{"compound": "β-gallium(III) oxide", "system": "Fe_{Ga}–Li_{i} complex, charge +1, spin 5/2, on the Ga site with 6 O at a mean 2.00 Å, about C1 symmetry, nucleus: Fe with 6 O at 1.94 to 2.15 Å, part of the defect and with the most spin", "method": "HSE06", "remark": "transition-metal guests' couplings missed their lab check; the orbital term is left out, and may be large", "⁵⁷Fe Fermi contact coupling [MHz]": -20.8, "⁵⁷Fe dipolar hyperfine parameter A_dip (A∥ = A_iso + 2A_dip) [MHz]": 0.09}
{"compound": "4H-silicon carbide", "system": "point defect Cu_{Si}, 4H polytype, charge -3, on the Si site with 4 C at 1.89 to 1.90 Å, atom: Si with 4 C at 1.80 to 1.91 Å, 3.0 Å from the defect", "method": "r2SCAN ΔSCF", "remark": "such values missed their lab check; the frozen core may make Si's shifts 10 to 20% too large", "Si 2p BE shift referenced to the same crystallographic site in the pristine host [eV]": -1.46, "Si 2p BE shift referenced to the mean over Si sites in the pristine host [eV]": -1.44, "initial-state Si 2p binding-energy shift with respect to the corresponding site in the pristine crystal [eV]": -1.43, "final-state contribution to the Si 2p core-level shift relative to the same site in the perfect crystal [eV]": -0.03}
{"compound": "bare TiN(100)", "system": "Ta atom (in Cl4Ta; bonded to 4 Cl, and to N of the surface) of the adsorbed product of the step TaCl5 → TaCl4* + Cl*, coverage 0.86 per nm²", "method": "RPBE ΔSCF on r2SCAN+rVV10 geometries", "remark": "its lab check passed, but had no case like this; its calibration, in a metal, may not carry over; the product may have lower forms; less sure for a transition metal in a compound", "Ta 4f7/2 core-level binding energy (CLBE, Fermi-level reference, aligned to one measured peak) [eV]": 23.76}
{"compound": "tetragonal STO", "system": "point defect Ru_{Ti}, charge -1, spin 1/2, about C4h symmetry, nucleus: O with 1 Ti at 1.89 Å, 1 Ru at 2.00 Å and 3 Sr at 2.68 to 2.85 Å, 2.0 Å from the atom with the most spin, mean of 4 alike", "method": "r2SCAN on HSE06 geometries", "remark": "some of the distortion may be the host's own; in a test radical the isotropic part was over 25% off the all-electron value", "¹⁷O Fermi contact term [MHz]": -5.97, "A_dip(¹⁷O) (A∥ = A_iso + 2A_dip) [MHz]": -7.40}
{"compound": "an antiparallel bilayer of GaSe-type AlSe on HfSe2 midway between AbC AccA and AbC BaaB stacking", "system": "sites lettered from the bottom, anions in capitals, strained to a common lattice", "method": "optB86b-vdW", "remark": "not checked against measurements; sensitive to the choice of valence shells", "energy relative to AbC AccA stacking [meV per unit cell]": 19.92, "distance from the top atomic plane of the lower layer to the bottom atomic plane of the upper layer [Å]": 3.281}
{"compound": "amorphous oxide with a metal composition of In:Ga:Zn = 10:1:1", "system": "hydroxyl's O at interstitial H (charge +1)", "method": "r2SCAN with half a core hole", "remark": "such values missed their lab check; a learned potential made the glass; some sites aren't minima in HSE06; some sites include a lasting rearrangement of the glass", "center of gravity of the O K-edge absorption between 528 and 548 eV, averaged over the 7 sites with 2 In and 1 Zn nearest neighbors (1 eV broadening, calibrated against the experimental ZnO peak) [eV]": 539.91, "E_centroid (O K-edge XAS, 528–548 eV, 1 eV broadening, calibrated to expt. ZnO peak, avg. of the 13 sites bonded to 3 In) [eV]": 539.92, "O K-edge onset shift relative to the same atom without the defect, averaged over 28 sites [eV]": 2.18, "chemical shift of the O K absorption edge onset relative to the same atom with no defect (bottom of the range over 28 sites) [eV]": 1.17, "change in onset energy of an atom's O K-edge absorption on introducing the defect, highest of 28 sites [eV]": 2.69, "O K-edge onset shift std. dev. (1σ, 28 sites) [eV]": 0.40}
{"compound": "copper", "space_group": "Fm-3m", "system": "substitutional W-W pair on Cu sites, 108-site supercell, 4.42 Å apart, on lattice sites 4.37 Å apart, sharing 2 host neighbours", "method": "r²SCAN", "magnetic moment on the W atom [μ_B]": 0.00}
{"compound": "organosilicate glass (SiCOH) with CH3/Si = 1 (Si22C22O33H66 model)", "system": "reaction Si-O + CH3OH → Si-OCH3 + H-O of one molecule with one Si-O bond, at one 1.63 Å bond picked as typical, with the attacked Si bonded to 3 O and 1 C, and the leaving O to 2 Si at an angle of 148° to the bond", "method": "r2SCAN on r2SCAN+rVV10 geometries", "remark": "barely checked against measurements; the glass is a bond-switching model; probably about 0.2 eV too low, to judge by coupled cluster on molecules", "saddle-point energy (isolated molecule + pristine glass taken as zero) [eV]": 1.80, "activation energy relative to the molecule's lowest-energy state next to the bond [eV]": 1.82}
{"compound": "ordered Ga0.875Al0.125As", "space_group": "F-43m", "system": "point defect Fe_{Ga}, an ordered alloy, on the 24g site with 4 As neighbours at a mean 2.46 Å", "method": "r²SCAN", "nearest-neighbor Fe-As distance (charge state 0) [Å]": 2.42, "magnitude of the Fe displacement from its lattice site for defect charge 0 [Å]": 0.02, "nearest-neighbor Fe-As distance (charge state -1) [Å]": 2.42, "magnitude of the Fe displacement from its lattice site for defect charge -1 [Å]": 0.03}
{"compound": "free-standing (011) slab of polar orthorhombic (Pca21) ZrO2 with 8 cation layers", "system": "polar axis c, with 3 × (O replaced by NH) on each face per 38 Å² cell", "method": "one-shot HSE06 on r2SCAN+rVV10 orbitals and geometries", "remark": "not checked against measurements; the bare film is only metastable; sensitive to the arrangement of H", "IE shift vs. bare film (from bulk Ev, avg. of both faces) [eV]": -0.89}
{"compound": "polar o-Hf0.5Zr0.5O2 with 12.5% of the cations replaced by Pr and 3.12% of the O sites left vacant as compensation", "system": "stress-free, one quasi-random Hf14Zr14Pr4O62 cell", "method": "r2SCAN+rVV10", "crystal volume per cation-sublattice site [Å^3]": 34.81, "mean anion polar displacement (fluorite reference) [Å]": 0.244}
{"compound": "reaction HfCp2* → Hf(cyclo[CCHCHCHCH])(Cp)* + H* on Hf/N-terminated HfN(100)", "method": "RPBE//rev-vdW-DF2", "remark": "this method puts whole depositions too far uphill", "reaction energy with each species adsorbed separately [eV]": -0.68}
{"compound": "amorphous oxide with a metal composition of In:Ga:Zn = 4:2:3", "system": "O atom (of a hydroxyl; neighbours Zn at 2.10 Å (which has 4 O), In at 2.16 Å (6 O), In at 2.25 Å (6 O); H at 0.989 Å; 0.99 Å from the defect) at interstitial H (charge +1; as a hydroxyl; nearest metals Zn at 2.4 Å, Zn at 2.5 Å, Ga at 2.6 Å, In at 2.7 Å and In at 2.8 Å)", "method": "r2SCAN with a full core hole", "remark": "such values missed their lab check; a learned potential made the glass", "O K-edge XAS onset shift vs. the same atom in the defect-free structure [eV]": 1.69, "defect-induced shift of the same atom's O K-edge absorption centroid [eV]": 1.19}
{"compound": "superlattice of alternating (001) layers of anatase TiO2 and SnO2", "system": "2 and 1 cation planes in turn, stress-free, space group I41/amd, the ideal anatase cell's axes a ≤ b", "method": "PBEsol", "remark": "not checked against measurements", "lattice parameter along the a axis [Å]": 3.820, "b-axis lattice constant [Å]": 3.820, "lattice parameter c [Å]": 10.027, "cell volume per formula unit [Å^3]": 36.58}
{"compound": "bulk SiGe (F-43m) in which 1.56% of the silicon sites are occupied by cadmium (impurity density 3.7×10²⁰ cm⁻³)", "system": "ordered alloy, periodic array of neutral dopants, at the undoped r2SCAN lattice, no spin-orbit coupling", "method": "TASK on r2SCAN geometries", "remark": "not checked against measurements; its carriers are neither clearly free nor bound", "total spin moment per impurity [μ_B]": 0.50, "magnetic moment of the cadmium atom [μ_B]": 0.04, "spin moment on the atoms adjacent to Cd [μ_B]": 0.12}
{"compound": "amorphous indium-gallium oxide (2:1 In:Ga)", "system": "Ga atom (bonded to 5 O; 3.38 Å from the defect) at an O vacancy holding one H (charge +1; as H on metal; the missing O was bonded to 2 In and 2 Ga; nearest metals Ga at 1.8 Å, Ga at 2.6 Å, In at 2.7 Å, Ga at 3.5 Å and Ga at 3.5 Å)", "method": "HSE06 on r2SCAN geometries", "remark": "such values missed their lab check; a learned potential made the glass; includes a lasting rearrangement of the glass", "⁷¹Ga NMR quadrupolar coupling parameter C_Q [MHz]": -15.8}